DFT results

monoclinic SrBi2O4 (C2/m), [001] axis strained uniaxially by +1%
functional: r²SCAN+D3(BJ)
atomic volume: 18.1 Å3/atom

tetragonal Sc4BiSb3Te4 (I4mm)
functional: PET-OMat-S (machine-learned potential)
atomic volume: 27.3 Å3/atom

CsRbZn2I6 (Cm)
functional: LDA
remark: doubtful: it relaxed to a cell whose proportions differ from the given one's by over 8%
atomic volume: 39.1 Å3/atom

tetragonal Sr2Cu2MgO2S2 (I4/mmm)
functional: AM05
atomic volume: 15.3 Å3/atom

Cu2AlBS4 (I-4), -0.8% biaxial strain in the (001) plane
functional: PBEsol
atomic volume: 15.7 Å3/atom

hexagonal ZrRuSn (P-62m)
functional: PET-OMat-S (machine-learned potential)
atomic volume: 19.1 Å3/atom

ZrSc3Fe2Pd2 (I4mm)
functional: OFR2
atomic volume: 16.3 Å3/atom

monoclinic ordered Zr1.5Ti1.5C2 (C2)
functional: r²SCAN+D3(BJ)-ATM
atomic volume: 13.7 Å3/atom